DFT results

HISS gives O_i near the a-HfO2/a-Al2O3 interface (0.9 Å into the amorphous HfO2 from interface 1, bonded to 1 Hf + 1 O at charge +2, bonded to 2 Al + 1 Hf at charge -2) (remark: one site in one model; includes a wider rearrangement of the stack; not converged with the cell's size; its depth differs with its charge; the same calculation in HSE06 missed its lab check) a Hubbard U of the defect level, U_eff, with q = 0 as the middle charge state of 0.48 eV and a Hubbard U of the defect level, U_eff, with q = -1 as the middle charge state of -1.04 eV.
DFT-HSE06 predicts that N_i near the a-Al2O3/a-InGaZn4O7 interface (1.7 Å from interface 1 on the a-InGaZn4O7 side, q = +3: 1 Al + 2 O neighbours, q = -1: 1 O + 3 Zn neighbours) (remark: one site in one model; not converged with the cell's size; its depth differs with its charge; this method missed its lab check) has a Hubbard U of the defect level, U_eff, with q = +2 as the middle charge state of 1.52 eV and a Hubbard U of the defect level, U_eff, with q = +1 as the middle charge state of -0.49 eV.
HISS predicts that interstitial O near the interface of SiO2 on 4H-SiC(1-100) (0.1 Å into the amorphous SiO2 from interface 2, bonded to 3 Si at charge +2, bonded to 2 Si at charge -2) (remark: one site in one model; its rebonding leaves an atom further out short of a bond; its depth differs with its charge; the same calculation in HSE06 missed its lab check) has a Hubbard U of the defect level, U_eff, with q = -1 as the middle charge state of -0.49 eV.
HISS predicts that O_i near the a-Al2O3/a-SiO2 interface (amorphous Al2O3 layer, 2.0 Å away from interface 1, bonded to 3 aluminum atom(s) when the charge is +2 and 4 when it is -2) (remark: one site in one model; includes a wider rearrangement of the stack; the defect moves or rebonds away from this site; not converged with the cell's size; the same calculation in HSE06 missed its lab check) has a Hubbard U of the defect level, U_eff, with q = +1 as the middle charge state of 1.71 eV and a Hubbard U of the defect level, U_eff, with q = 0 as the middle charge state of 0.70 eV.